Simulation summary

the study of doping limits (r²SCAN+rVV10, against HSE06's band edges) predicts that orthorhombic ZnSnN2 [Pna21] has an n-type doping limit below the conduction band minimum of -0.97 eV and a p-type Fermi level limit above E_v of 0.90 eV.

r2SCAN meta-GGA predicts that YAg7Al5 [Imm2] has a calculated density of 7.18 g/cm^3, a decomposition energy ΔE_d (compound minus competing phases) of -9 meV atom⁻¹, a cohesive energy per atom of 3.45 eV/atom and an electronic density of states at the Fermi level N(E_F) of 0.31 per eV per atom.

r²SCAN+rVV10 predicts that the (0001) facet of rhombohedral CuSnAsTe [R3m] has a surface energy of 0.44 J m⁻².

r2SCAN meta-GGA predicts that Cu3PdO6 [P2/m] has a formation enthalpy of -0.56 eV/atom.